First-principles data

NbS (P3m1)
functional: HSEsol
density of electronic states g(E) within roughly 0.4 eV on either side of the Fermi level: 0.466 states/eV per atom

tetragonal HgZnTe<sub>2</sub> (No. 122)
functional: r²SCAN
atomic volume: 32 Å³/atom

tetragonal La<sub>2</sub>ScPt<sub>4</sub>Al<sub>3</sub> (No. 115), neutral antisite scandium on the platinum sublattice (site 1 of 3), 30-atom supercell
functional: GGA-PBEsol
density of electronic states g(E) within roughly 0.4 eV on either side of the Fermi level: 0.757 states/eV per atom

hexagonal MgIrGe (No. 189)
functional: GGA-PBEsol
atomic volume: 16 Å³/atom

FeCo9 (P-6m2), Ni substituting for Co (site 5 of 5), 11.1% Ni
functional: r²SCAN
remark: doubtful: the cells may differ in a second way, such as a distortion that only some of them made, so their differences needn't come from the stated change
density of electronic states g(E) within roughly 0.4 eV on either side of the Fermi level: 0.715 states/eV per atom
spin polarization P close to the Fermi level: -64.20 %

orthorhombic YCuS<sub>2</sub>(100) (No. 62), 19.9 Å slab
functional: SOGGA
electron affinity (EA): 3.7 eV

tetragonal Ti<sub>3</sub>TaRu<sub>4</sub>(110) (No. 123), 8.7 Å slab
functional: r²SCAN
average nearest-neighbor distance ⟨d<sub>NN</sub>⟩: 2.585 Å
slab thickness between the outermost nuclei: 6.742 Å
shortest interatomic contact: 2.478 Å

IrPt2PdSi4 (Pm), Ge substituting for Si (site 4 of 4), 6.25% Ge
functional: DFT-LDA
density of electronic states g(E) within roughly 0.4 eV on either side of the Fermi level: 0.242 states/eV per atom

orthorhombic Cu<sub>2</sub>GeTe<sub>3</sub> (No. 36)
functional: MACE-MPA-0 (machine-learned potential)
bulk modulus K: 43 GPa

trigonal In<sub>2</sub>GaPSb<sub>2</sub>(11-20) (No. 156), 8.7 Å slab
functional: HSE
computed E<sub>gap</sub>: 1.4 eV

rhombohedral Hf<sub>3</sub>NbN<sub>4</sub>(11-20) (No. 166), 7.9 Å slab
functional: HISS
density of electronic states g(E) within roughly 0.2 eV on either side of the Fermi level: 0.419 states/eV per atom

hexagonal YAgAl (No. 189)
functional: r²SCAN
atomic volume: 21 Å³/atom